Computed values

Compound	Symmetry	Case	Theory	Remark	Result
reaction Ir(EtCp)(chd)* + O* → Ir(chd)* + cyclo[C(CH2CH3)(O)CHCHCHCH]* on Ir(211)	-	chd: 1,3-cyclohexadiene	harmonic transition-state theory on optB88-vdW//rev-vdW-DF2	the same calculation in rev-vdW-DF2 missed its lab check on barriers; a much lower path may exist; only an estimate, as no saddle converged	base-10 logarithm of the per-site reverse rate constant in s⁻¹ at 300 °C and unit coverages -23.7
initially bare monoclinic HfO2(-111), then modified (O replaced by S: 0.8 per nm²)	-	recoil ejection of S from the surface, kick along the outward normal to the S atom, which has 3 S-Hf bonds to the surface and is outermost, 1.31 nm² cell at 0 K, one trajectory after a recoil of 8.819 eV	r2SCAN molecular dynamics	-	maximum restoring force on the S atom 4.22 eV/Å; outward z-displacement of S at max. force 1.07 Å; ejection angle from the surface normal as the S clears the surface 12 °; kinetic energy of the outgoing sulfur atom transverse to the surface normal as it comes free 0.03 eV; slab kinetic energy as the S atom clears the surface 0.21 eV; Δr<sub>max</sub> of the slab atoms as the ejected S comes clear 0.17 Å
gaseous Al(NH2)3	-	name: triamidoaluminium	binary-encounter-Bethe (BEB) theory on Hartree-Fock orbitals with an ωB97M-V threshold	this method missed its lab check	peak electron-impact total ionization cross section (TICS) 10.8 Å²
(10-10)-oriented β-Si<sub>3</sub>N<sub>4</sub> covered by NH<sub>2</sub> and NH species at respective areal densities of 4.5 and 4.5 per nm²	-	etch step (*N)SiF3 + HF(g) + NH3(g) → *NH + NH3(g) + SiF4(g) (HF breaking the last Si-N back bond, with NH3 as the proton's relay; once the site has reacted with 2 HF; the site also has a dative bond to *NH2), 1.32 nm² cell	HSE06-D3(BJ)//r2SCAN+rVV10	not checked against measurements	energy of co-adsorption of both molecules prior to reaction (exothermic negative) -1.49 eV; reaction energy from separated reactants to separated products -0.24 eV; energy of the adsorbed products relative to the separated reactants -1.88 eV; ΔE<sub>des</sub> for removal of both gas-phase products 1.64 eV
cubic diamond (carbon)	-	C vacancy next to a substitutional N dopant, charge 0, spin 1/2, about Cs symmetry, nucleus: C with 4 C at 1.53 to 1.55 Å, 2.42 Å from the atom with the most spin, mean of 2 alike, the higher in isotropic coupling's size of 2 such	HSE06	may be spin-contaminated	smallest-magnitude principal component of the carbon-13 HFC tensor 28.7 MHz; intermediate-magnitude principal value of the ¹³C hyperfine tensor 29.1 MHz; largest-magnitude principal component of the carbon-13 HFC tensor 43.5 MHz; core spin-polarisation contribution to the ¹³C Fermi contact term -4.71 MHz
amorphous InZnO_x (In/Zn = 1/2)	-	O atom (bonded to 1 In and 3 Zn; 3.02 Å from the defect) at interstitial H (charge -1; as H on metal; nearest metals Zn at 1.6 Å, Zn at 1.7 Å, Zn at 3.2 Å, Zn at 3.2 Å and Zn at 3.2 Å)	r2SCAN	such values missed their lab check; a learned potential made the glass; usually not the lowest form at this charge	¹⁷O quadrupole coupling constant (C_Q) -2.14 MHz; electric field gradient asymmetry parameter 0.13
corundum (aluminum(III) oxide)	-	Cu interstitial next to substitutional Ga on the Al site, charge 0, spin 1/2, about C3 symmetry, nucleus: Al with 6 O at 1.84 to 1.99 Å, 3.35 Å from the atom with the most spin, mean of 3 alike	PBEsol on HSE06 geometries	this charge is never the stable one	local spin population from Voronoi analysis 0.002 electrons
Ge(110) surface with each topmost Ge atom bonded to one H atom	-	etch step (*Ge)(*GeH)2GeF + H2O(g) → (*GeH)2GeF(OH) + *GeH (H2O breaking the Ge-Ge back bond), 1.36 nm² cell	HSE06-D3(BJ)//r2SCAN+rVV10	its k-points omit Γ, so the gap may be too wide	calculated E<sub>g</sub> of the thin slab before reaction, surface states included 2.48 eV; vacuum-referenced highest occupied eigenvalue of the slab prior to the step -5.36 eV; slab LUMO energy vs. vacuum before the reaction step -2.88 eV; calculated thin-slab bandgap (transition state, surface states included) 2.29 eV; calculated E<sub>g</sub> of the thin slab with adsorbed products, surface states included 2.50 eV
initially bare rutile GeO<sub>2</sub>(110) surface at HF coverage of 2.8 nm⁻²	-	reaction HF(g) → HF(surface, split or whole), 1.07 nm² cell	r2SCAN+rVV10	not checked against measurements; sensitive to the slab's thickness	integral reaction energy at this coverage, averaged from zero coverage -1.90 eV; average reaction energy from 1.9 per nm² to this coverage -1.82 eV
amorphous Ga-Zn oxide (Ga:Zn = 2:1)	-	O atom (neighbours Ga at 1.89 Å (which has 4 O), Zn at 1.91 Å (3 O), Ga at 2.03 Å (3 O); 2.69 Å from the defect) at an O vacancy (charge 0; the missing O was bonded to 2 Ga and 1 Zn; nearest metals Ga at 1.5 Å, Ga at 1.7 Å, Zn at 2.6 Å, Zn at 3.2 Å and Ga at 3.6 Å)	r2SCAN ΔSCF	not checked against measurements; a learned potential made the glass	core-electron binding energy shift ΔCEBE of O 1s from the O mean in the defect-free film 0.25 eV
amorphous InZnO_x (In/Zn = 1/5)	-	Zn atom (with a share of the trapped electrons; neighbours O at 1.98 and 1.99 Å; nearest metal Zn at 2.36 Å; 1.65 Å from the defect) at an O vacancy (charge 0; the missing O was bonded to 1 In and 3 Zn; nearest metals Zn at 1.6 Å, Zn at 2.1 Å, Zn at 2.3 Å, In at 2.6 Å and Zn at 3.3 Å)	LAK ΔSCF on r2SCAN geometries	not checked against measurements; a learned potential made the glass	core-electron binding energy shift ΔCEBE of Zn 2p from the Zn mean in the defect-free film 0.54 eV
isolated Cl adatom on Zn(0001)	-	-	r2SCAN+rVV10	this method missed its lab check on barriers	surface migration energy by the hopping mechanism, easiest direction 0.053 eV
cobalt disilicide	Fm-3m, no. 225	F at a vacancy trap on the Si sublattice, F next to 1 Si and 2 Co, including the vacancy's formation, F taken from F2 gas, removed Si referred to the pure element	PBEsol on rescaled r2SCAN geometries	not checked against measurements	solution energy E<sub>sol</sub> excluding zero-point energy 0.84 eV; heat of solution with the ZPE correction calculated in r2SCAN 0.87 eV
m-zirconium(IV) oxide	-	substitutional Mg on the Zr site next to substitutional Cl on the O site, charge -2, spin 1/2, on the O site with 3 Zr at a mean 2.09 Å, about C1 symmetry, nucleus: Zr with 7 O at 2.03 to 2.28 Å, 3.98 Å from the atom with the most spin	HSE06	hardly checked against measurements for such a metal; much of the isotropic part may be the PAW potential's error; the isotropic part is numerically unsure by about 3 MHz; the orbital term is left out, and may be large; the isotropic part lacks core polarization	zirconium-91 principal hyperfine coupling (smallest in magnitude) 4.61 MHz; A(⁹¹Zr) principal value (middle in magnitude) 4.80 MHz; ⁹¹Zr hyperfine interaction tensor eigenvalue of greatest magnitude 7.12 MHz
α-cristobalite SiO<sub>2</sub>(101) slab bearing 4.9 single silanols (≡Si-OH) per square nanometer of surface	-	loss peak (mostly the antisymmetric Si-O stretch of O bonded to two Si) in the infrared difference spectrum (after less before, reacting groups only, field normal to the surface, 20 cm-1 line width) of the step O-SiMe3* + Si2Cl6 → O-Si(SiCl3)Cl2* + SiMe3Cl (earlier: SiMe3(NMe2) binds at O-H and loses NMe2 as HNMe2; SiCl3 = trichlorosilyl), 1.6 nm² cell	r2SCAN+rVV10	not checked against measurements; the product may have lower forms	IR intensity loss per cell (equivalent single line of the same peak height) 370 km/mol
elemental silicon-I	-	substitutional Se dopant next to a substitutional As dopant, charge 0, spin 1/2, about C3v symmetry, nucleus: Si with 4 Si at 2.34 to 2.36 Å, 5.8 Å from the atom with the most spin, mean of 3 alike	PBEsol on HSE06 geometries	probably depends on the cell's size	local spin population from Voronoi analysis 0.005 electrons